First-principles data

[DFT (PBEsol)] PtRh₅ [Cmmm, no. 65]: ΔEf = -0.01 eV atom⁻¹